Calculated properties

| crystal | system | method | remark | result |
|---|---|---|---|---|
| unsaturated Ga bond with As_2O back-bonds near the interface of Al₂O₃ on cation-terminated In₀.₅Ga₀.₅As(001) | 0.5 Å into the In0.5Ga0.5As from interface 2, the lower cation-terminated (001) face of In0.5Ga0.5As against Al2O3, total charge 0, reaction: Ga-H + NH3 → Ga-NH2 + H2 | HSE06 + transition-state theory with a kT/h prefactor | one path at one site in one model; not checked against measurements | lg(kf/s⁻¹), ZPE-corrected, at 125 °C -4.8; lg(kf/s⁻¹), ZPE-corrected, at 400 °C 2.7; zero-point-corrected log10 of the reverse reaction rate in s⁻¹ at 125 °C -3.0; zero-point-corrected log10 of the reverse reaction rate in s⁻¹ at 400 °C 3.7 |
| SiO₂ on strained Si₀.₇₅Ge₀.₂₅(110), lattice-matched in-plane to Si | Si dangling bond (backed by three Si, a centre of the Pb family) near the interface, 0.9 Å into the Si0.75Ge0.25 from interface 1, total charge 0, reaction: Si-H → bare Si + H on a nearby anion | HISS + transition-state theory with a kT/h prefactor | one path at one site in one model; the same calculation in HSE06 missed its lab check | lg(kf/s⁻¹), ZPE-corrected, at 125 °C -16.0; lg(kf/s⁻¹), ZPE-corrected, at 400 °C -4.0 |
| vacant O site near the boundary between HfO₂/SiO₂ and a Si₀.₅Ge₀.₅(001) layer constrained to the in-plane Si lattice constant | 0.3 Å into the Si0.5Ge0.5 from interface 1, the upper (001) face of Si0.5Ge0.5 against SiO2, total charge +1, reaction: Si-H-Si → Si-Si + H on a nearby anion | HISS + transition-state theory with a kT/h prefactor | one path at one site in one model; not checked against measurements | lg(kf/s⁻¹), ZPE-corrected, at 125 °C -16.9; lg(kf/s⁻¹), ZPE-corrected, at 400 °C -4.5 |
| a Si dangling bond (backed by two Si and one Ge) near the interface of SiO2 on Si0.5Ge0.5(001) strained to Si | 0.8 Å into the Si0.5Ge0.5 from interface 2, total charge 0, reaction: Si-H + NH3 → Si-NH2 + H2 | r2SCAN + transition-state theory with a kT/h prefactor | one path at one site in one model; may include a change elsewhere in the stack; not checked against measurements | lg(kf/s⁻¹), ZPE-corrected, at 125 °C 2.3; lg(kf/s⁻¹), ZPE-corrected, at 400 °C 6.9; zero-point-corrected log10 of the reverse reaction rate in s⁻¹ at 125 °C 0.0; zero-point-corrected log10 of the reverse reaction rate in s⁻¹ at 400 °C 5.5 |
| an O vacancy near the interface of HfSiO4 on Si(001) | 0.9 Å into the amorphous HfSiO4 from interface 1, the upper (001) face of Si against HfSiO4, total charge +1, reaction: among the atoms of Si-H-Si, a step that breaks Si-H and forms Si-Si, O-Hf and O-H | HISS + transition-state theory with a kT/h prefactor | one path at one site in one model; a more direct path may be much lower; not checked against measurements | lg(kf/s⁻¹), ZPE-corrected, at 125 °C -6.8; lg(kf/s⁻¹), ZPE-corrected, at 400 °C 1.5; zero-point-corrected log10 of the reverse reaction rate in s⁻¹ at 125 °C -7.3; zero-point-corrected log10 of the reverse reaction rate in s⁻¹ at 400 °C 1.2 |
| Ge dangling bond back-bonded to three Ge atoms near the GeO₂/Ge(111) interface | 1.0 Å into the Ge from interface 1, total charge 0, reaction: Ge• + H2 → Ge-H + H | RPBE + transition-state theory with a kT/h prefactor | one path at one site in one model; the released atom ends up bonded, not free; may include a change elsewhere in the stack; the reactants have a lower arrangement; not checked against measurements | lg(kf/s⁻¹), ZPE-corrected, at 125 °C 3.0; lg(kf/s⁻¹), ZPE-corrected, at 400 °C 7.3 |
| normal Si-Si bond close to the SiO₂/Si₀.₂₅Ge₀.₇₅(001) interface, with the Si₀.₂₅Ge₀.₇₅ relaxed | 0.7 Å into the Si0.25Ge0.75 from interface 2, total charge 0, reaction: Si-Si + HF → Si-F + H-Si | r2SCAN+rVV10 + transition-state theory with a kT/h prefactor | one path at one site in one model; an end point may not be fully relaxed; not checked against measurements | lg(kf/s⁻¹), ZPE-corrected, at 125 °C -5.7; lg(kf/s⁻¹), ZPE-corrected, at 400 °C 2.1; zero-point-corrected log10 of the reverse reaction rate in s⁻¹ at 125 °C -8.1; zero-point-corrected log10 of the reverse reaction rate in s⁻¹ at 400 °C 0.7 |
| near-interface Ga-O bond in amorphous SiO₂/β-Ga₂O₃(-201) | 0.0 Å into the β-Ga2O3 from interface 1, total charge 0, reaction: Ga-O + HF → Ga-F + H-O | RPBE + transition-state theory with a kT/h prefactor | one path at one site in one model; a route with other bond changes is lower; may include a change elsewhere in the stack; not checked against measurements | lg(kf/s⁻¹), ZPE-corrected, at 125 °C 2.5; lg(kf/s⁻¹), ZPE-corrected, at 400 °C 7.0; zero-point-corrected log10 of the reverse reaction rate in s⁻¹ at 125 °C 8.1; zero-point-corrected log10 of the reverse reaction rate in s⁻¹ at 400 °C 10.3 |
| Si dangling bond (three C back bonds) near the interface of SiO₂ with the polar faces of 4H-SiC | 0.8 Å into the 4H-SiC from interface 1, the Si face, (0001), of 4H-SiC against SiO2, total charge 0, reaction: among the atoms of Si-H + H2S, a step that breaks Si-H and S-H and forms Si-H, Si-S and O-H | r2SCAN + transition-state theory with a kT/h prefactor | one path at one site in one model; a more direct path may be much lower; not checked against measurements | lg(kf/s⁻¹), ZPE-corrected, at 125 °C -4.2; lg(kf/s⁻¹), ZPE-corrected, at 400 °C 3.0; zero-point-corrected log10 of the reverse reaction rate in s⁻¹ at 125 °C 8.7; zero-point-corrected log10 of the reverse reaction rate in s⁻¹ at 400 °C 10.7 |
| N dangling bond (backed by two Al and one Ga) near the interface of SiO₂ on the polar faces of Al₀.₂₅Ga₀.₇₅N | 0.8 Å into the Al0.25Ga0.75N from interface 2, the N face, (000-1), of Al0.25Ga0.75N against SiO2, total charge 0, reaction: N-H + H′2 → N-H′ + HH′ | r2SCAN + transition-state theory with a kT/h prefactor | one path at one site in one model; not checked against measurements | lg(kf/s⁻¹), ZPE-corrected, at 125 °C -5.5; lg(kf/s⁻¹), ZPE-corrected, at 400 °C 2.3; zero-point-corrected log10 of the reverse reaction rate in s⁻¹ at 125 °C -5.5; zero-point-corrected log10 of the reverse reaction rate in s⁻¹ at 400 °C 2.3 |
| O dangling bond (backed by three Hf) near the interface of amorphous HfO₂ on monolayer WS₂ | 1.8 Å into the amorphous HfO2 from interface 1, total charge 0, reaction: O-H + H′2 → O-H′ + HH′ | r2SCAN+rVV10 + transition-state theory with a kT/h prefactor | one path at one site in one model; an end point may not be fully relaxed; more than one step, with one saddle converged; not checked against measurements | lg(kf/s⁻¹), ZPE-corrected, at 125 °C 0.2; lg(kf/s⁻¹), ZPE-corrected, at 400 °C 5.6 |
| SiO₂ on (001) silicon (model 3) | Si dangling bond (backed by three Si, a model of the Pb1 centre) near the interface, 1.0 Å into the Si from interface 1, total charge 0, reaction: Si-H → H in one of that atom's back bonds | RPBE + transition-state theory with a kT/h prefactor | one path at one site in one model; the same calculation in HSE06 missed its lab check | lg(kf/s⁻¹), ZPE-corrected, at 125 °C -9.6; lg(kf/s⁻¹), ZPE-corrected, at 400 °C -0.2 |